Calculated properties

PBE0-D3(BJ)/SMD//B3LYP-D4 with 12 explicit outer waters gives the acid dissociation equilibrium [Au(C2H3N3)(H2O)3]³⁺ ⇌ [Au(C2H3N3)(OH)(H2O)2]²⁺ + H⁺ in water (ligand, in any protonation state: 1,2,4-triazole) (remark: the same calculation in ωB97M-V/SMD missed its lab check; the method's mean absolute error on like measurements is 2.2 log units) a pK_a at 25 °C of -2.6. DLPNO-CCSD(T)/CBS//B3LYP-D4 plus ωB97M-V/SMD solvation with no outer waters and a literature proton hydration energy gives [B(C2H3O2)(OH)2](aq) + H2O ⇌ [B(C2H3O2)(OH)3]⁻(aq) + H⁺(aq) (ligand, in any protonation state: acetate) (remark: the same calculation in ωB97M-V/SMD missed its lab check; the method's mean absolute error on like measurements is 4.4 log units) a pK_a at 25 °C of 6.8. LC-ωPBE-D3(BJ)/SMD//B3LYP-D4 with no outer waters and a literature proton hydration energy predicts that the loss of H⁺ from [La(C4H5O6)(H2O)7]²⁺ to form [La(C4H4O6)(H2O)7]⁺ in aqueous solution (ligand, in any protonation state: L-tartrate) (remark: the same calculation in ωB97M-V/SMD missed its lab check; the method's mean absolute error on like measurements is 4.1 log units) has a pK_a at 25 °C of 1.2. LC-ωPBE-D3(BJ)/SMD//B3LYP-D4 with no outer waters and a literature proton hydration energy predicts that the aqueous equilibrium [Ba(C6H6O7)(H2O)8] ⇌ [Ba(C6H5O7)(H2O)5]⁻ + 3 H2O + H⁺ (ligand, in any protonation state: citrate) (remark: the same calculation in ωB97M-V/SMD missed its lab check; the method's mean absolute error on like measurements is 4.1 log units) has a pK_a at 25 °C of 1.2. PBE0-D3(BJ)/SMD//B3LYP-D4 with 12 explicit outer waters predicts that the loss of H⁺ from [Pb(NH3)2(H2O)3]²⁺ to form [Pb(NH3)2(OH)(H2O)2]⁺ in aqueous solution (remark: the same calculation in ωB97M-V/SMD missed its lab check; the method's mean absolute error on like measurements is 2.2 log units) has a pK_a at 25 °C of 6.0. DLPNO-CCSD(T)/CBS//B3LYP-D4 plus ωB97M-V/SMD solvation with no outer waters and a literature proton hydration energy predicts that the aqueous equilibrium [GaF3(H2O)3] ⇌ [GaF3(OH)(H2O)]⁻ + H2O + H⁺ (remark: the same calculation in ωB97M-V/SMD missed its lab check; the method's mean absolute error on like measurements is 4.4 log units) has a pK_a at 25 °C of 2.1. r2SCAN-D4/SMD//B3LYP-D4 with 12 explicit outer waters predicts that the aqueous equilibrium [Ru(C3H3O4)(H2O)4]⁺ ⇌ [Ru(C3H2O4)(H2O)4] + H⁺ (ligand, in any protonation state: malonate) (remark: the same calculation in ωB97M-V/SMD missed its lab check; the method's mean absolute error on like measurements is 2.6 log units) has a pK_a at 25 °C of 0.5. r2SCAN-D4/SMD//B3LYP-D4 with 12 explicit outer waters predicts that the aqueous equilibrium [WO(C6H4O2)(C6H5O2)(OH)] ⇌ [WO(C6H4O2)2(OH)]⁻ + H⁺ (ligand, in any protonation state: catecholate) (remark: the same calculation in ωB97M-V/SMD missed its lab check; the method's mean absolute error on like measurements is 2.6 log units) has a pK_a at 25 °C of 1.0. ωB97M-V/SMD//B3LYP-D4 with 12 explicit outer waters predicts that the aqueous ionization of [Cd(C6H5O2)(H2O)4]⁺ to [Cd(C6H4O2)(H2O)3] and H⁺ accompanied by H2O loss (ligand, in any protonation state: catecholate) (remark: this method missed its lab check; the method's mean absolute error on like measurements is 1.6 log units) has a pK_a at 25 °C of 7.5 and a standard reaction Gibbs energy at 25 °C of 42.8 kJ mol⁻¹. ωB97M-V/C-PCM//B3LYP-D4 with no outer waters and a literature proton hydration energy predicts that the acid dissociation [WOF(OH)2(H2O)2] ⇌ [WOF(OH)3]⁻ + H2O + H⁺ in aqueous solution (remark: the same calculation in ωB97M-V/SMD missed its lab check) has a pK_a at 25 °C of -1.1. ωB97M-V/C-PCM//B3LYP-D4 with no outer waters and a literature proton hydration energy predicts that the aqueous equilibrium [Cd(C2H4NO2)(H2O)4]⁺ + H2O ⇌ [Cd(C2H4NO2)(OH)(H2O)4] + H⁺ (ligand, in any protonation state: glycinate) (remark: the same calculation in ωB97M-V/SMD missed its lab check) has a pK_a at 25 °C of 14.5. PBE0-D3(BJ)/SMD//B3LYP-D4 with 12 explicit outer waters gives the loss of H⁺ from [Co(CH2N5)(H2O)5]²⁺ to form [Co(CH2N5)(OH)(H2O)4]⁺ in aqueous solution (ligand, in any protonation state: 5-aminotetrazolate) (remark: the same calculation in ωB97M-V/SMD missed its lab check; the method's mean absolute error on like measurements is 2.2 log units; a ligand is largely a radical, so the oxidation state is only formal) a pK_a at 25 °C of 8.4. ωB97M-V/SMD//B3LYP-D4 with 12 explicit outer waters gives the aqueous ionization of [Sn(C2HO4)(H2O)3]⁺ to [Sn(C2O4)(H2O)2] and H⁺ accompanied by H2O loss (ligand, in any protonation state: oxalate) (remark: this method missed its lab check; the method's mean absolute error on like measurements is 1.6 log units) a pK_a at 25 °C of -1.0 and a standard reaction Gibbs energy at 25 °C of -5.8 kJ mol⁻¹. ωB97M-V/C-PCM//B3LYP-D4 with no outer waters and a literature proton hydration energy predicts that the aqueous equilibrium [Mn(C2H7O7P2)(H2O)4]⁺ ⇌ [Mn(C2H6O7P2)(H2O)4] + H⁺ (ligand, in any protonation state: 1-hydroxyethane-1,1-diphosphonate) (remark: the same calculation in ωB97M-V/SMD missed its lab check) has a pK_a at 25 °C of -3.6. ωB97M-V/SMD//B3LYP-D4 with 12 explicit outer waters predicts that the solution-phase equilibrium [In(CH2N5)(CH3N5)(OH)(H2O)3]⁺ ⇄ [In(CH2N5)2(OH)(H2O)3] + H⁺ (solvent: water) (ligand, in any protonation state: 5-aminotetrazolate) (remark: this method missed its lab check; the method's mean absolute error on like measurements is 1.6 log units) has a pK_a at 25 °C of 7.2 and a standard reaction Gibbs energy at 25 °C of 41.0 kJ mol⁻¹. ωB97M-V/SMD//B3LYP-D4 with 12 explicit outer waters plus a DLPNO-CCSD(T) correction found without them gives the reaction [Ag(C2HO4)(H2O)2](aq) ⇌ [Ag(C2O4)(H2O)2]⁻(aq) + H⁺(aq) (ligand, in any protonation state: oxalate) (remark: the same calculation in ωB97M-V/SMD missed its lab check; the method's mean absolute error on like measurements is 1.9 log units) a pK_a at 25 °C of 3.2. ωB97M-V/C-PCM//B3LYP-D4 with no outer waters and a literature proton hydration energy gives the aqueous equilibrium [Ag(C2H7NO)(H2O)]⁺ ⇌ [Ag(C2H7NO)(OH)] + H⁺ (ligand, in any protonation state: ethanolamine) (remark: the same calculation in ωB97M-V/SMD missed its lab check) a pK_a at 25 °C of 11.0. r2SCAN-D4/SMD//B3LYP-D4 with no outer waters and a literature proton hydration energy gives the aqueous ionization of [La(C3H2O4)(H2O)8]⁺ to [La(C3H2O4)(OH)(H2O)6] and H⁺ accompanied by H2O loss (ligand, in any protonation state: malonate) (remark: the same calculation in ωB97M-V/SMD missed its lab check; the method's mean absolute error on like measurements is 4.0 log units) a pK_a at 25 °C of 11.6. PBE0-D3(BJ)/SMD//B3LYP-D4 with 12 explicit outer waters predicts that the solution-phase equilibrium [Co(C2HO4)(H2O)5]²⁺ ⇌ [Co(C2O4)(H2O)4]⁺ + H⁺ + H2O (solvent: water) (ligand, in any protonation state: oxalate) (remark: the same calculation in ωB97M-V/SMD missed its lab check; the method's mean absolute error on like measurements is 2.2 log units; a structure keeps a stray imaginary mode) has a pK_a at 25 °C of -6.4. PBE0-D3(BJ)/SMD//B3LYP-D4 with 12 explicit outer waters predicts that the loss of H⁺ from [Au(C2H3O2)(H2O)3]²⁺ to form [Au(C2H3O2)(OH)(H2O)2]⁺ in aqueous solution (ligand, in any protonation state: acetate) (remark: the same calculation in ωB97M-V/SMD missed its lab check; the method's mean absolute error on like measurements is 2.2 log units) has a pK_a at 25 °C of -4.8. PBE0-D3(BJ)/SMD//B3LYP-D4 with no outer waters and a literature proton hydration energy gives the aqueous equilibrium [As(C2H4NO2)(OH)5]⁻ ⇌ [AsO3(C2H4NO2)]²⁻ + 2 H2O + H⁺ (ligand, in any protonation state: glycinate) (remark: the same calculation in ωB97M-V/SMD missed its lab check; the method's mean absolute error on like measurements is 4.1 log units) a pK_a at 25 °C of 9.7. LC-ωPBE-D3(BJ)/SMD//B3LYP-D4 with no outer waters and a literature proton hydration energy predicts that the aqueous ionization of [Y(C6H4O2)(H2O)7]⁺ to [Y(C6H4O2)(OH)(H2O)5] and H⁺ accompanied by H2O loss (ligand, in any protonation state: catecholate) (remark: the same calculation in ωB97M-V/SMD missed its lab check; the method's mean absolute error on like measurements is 4.1 log units) has a pK_a at 25 °C of 9.2. r2SCAN-D4/SMD//B3LYP-D4 with no outer waters and a literature proton hydration energy predicts that the acid dissociation [Sn(C6H4O2)(H2O)2] ⇌ [Sn(C6H4O2)(OH)]⁻ + H2O + H⁺ in aqueous solution (ligand, in any protonation state: catecholate) (remark: the same calculation in ωB97M-V/SMD missed its lab check; the method's mean absolute error on like measurements is 4.0 log units) has a pK_a at 25 °C of 5.1. ωB97M-V/C-PCM//B3LYP-D4 with no outer waters and a literature proton hydration energy gives the reaction [Sn(SO4)(H2O)3](aq) ⇌ [Sn(SO4)(OH)(H2O)2]⁻(aq) + H⁺(aq) (ligand, in any protonation state: sulfate) (remark: the same calculation in ωB97M-V/SMD missed its lab check) a pK_a at 25 °C of 0.8. ωB97M-V/SMD//B3LYP-D4 with no outer waters and a literature proton hydration energy gives the reaction [Ag(C5H7O2)(H2O)](aq) ⇌ [Ag(C5H7O2)(OH)]⁻(aq) + H⁺(aq) (ligand, in any protonation state: acetylacetonate) (remark: this method missed its lab check; the method's mean absolute error on like measurements is 4.1 log units) a pK_a at 25 °C of 10.9 and a standard reaction Gibbs energy at 25 °C of 62.5 kJ mol⁻¹. PBE0-D3(BJ)/SMD//B3LYP-D4 with no outer waters and a literature proton hydration energy predicts that the loss of H⁺ from [VO(NH3)(H2O)4]²⁺ to form [VO(NH3)(OH)(H2O)3]⁺ in aqueous solution (remark: the same calculation in ωB97M-V/SMD missed its lab check; the method's mean absolute error on like measurements is 4.1 log units) has a pK_a at 25 °C of 1.0. ωB97M-V/SMD//B3LYP-D4 with no outer waters and a literature proton hydration energy gives [As(C2O4)(OH)](aq) + H2O ⇌ [As(C2O4)(OH)2]⁻(aq) + H⁺(aq) (ligand, in any protonation state: oxalate) (remark: this method missed its lab check; the method's mean absolute error on like measurements is 4.1 log units) a pK_a at 25 °C of 1.6 and a standard reaction Gibbs energy at 25 °C of 9.4 kJ mol⁻¹. r2SCAN-D4/SMD//B3LYP-D4 with no outer waters and a literature proton hydration energy gives the dissociation of [TaOF2(OH)2(H2O)]⁻ into [TaOF2(OH)3]²⁻ and H⁺ in water (remark: the same calculation in ωB97M-V/SMD missed its lab check; the method's mean absolute error on like measurements is 4.0 log units) a pK_a at 25 °C of 11.6. ωB97M-V/SMD//B3LYP-D4 with no outer waters and a literature proton hydration energy predicts that the dissociation of [Te(HPO4)(OH)5]⁻ into [Te(PO4)(OH)5]²⁻ and H⁺ in water (ligand, in any protonation state: phosphate) (remark: this method missed its lab check; the method's mean absolute error on like measurements is 4.1 log units) has a pK_a at 25 °C of 6.5 and a standard reaction Gibbs energy at 25 °C of 37.4 kJ mol⁻¹. LC-ωPBE-D3(BJ)/SMD//B3LYP-D4 with no outer waters and a literature proton hydration energy gives the solution-phase equilibrium [Sc(C4H4O6)(H2O)4]⁺ ⇄ [Sc(C4H3O6)(H2O)4] + H⁺ (solvent: water) (ligand, in any protonation state: L-tartrate) (remark: the same calculation in ωB97M-V/SMD missed its lab check; the method's mean absolute error on like measurements is 4.1 log units) a pK_a at 25 °C of 5.1. DLPNO-CCSD(T)/CBS//B3LYP-D4 plus ωB97M-V/SMD solvation with no outer waters and a literature proton hydration energy predicts that the reaction [Ge(C2H3O2)(C2H4O2)(OH)3](aq) ⇌ [Ge(C2H3O2)2(OH)3]⁻(aq) + H⁺(aq) (ligand, in any protonation state: acetate) (remark: the same calculation in ωB97M-V/SMD missed its lab check; the method's mean absolute error on like measurements is 4.4 log units) has a pK_a at 25 °C of 1.6. ωB97M-V/C-PCM//B3LYP-D4 with no outer waters and a literature proton hydration energy gives [Sb(H3SiO4)(OH)2](aq) + H2O ⇌ [Sb(H2SiO4)(OH)2(H2O)]⁻(aq) + H⁺(aq) (ligand, in any protonation state: silicate) (remark: the same calculation in ωB97M-V/SMD missed its lab check) a pK_a at 25 °C of 12.1.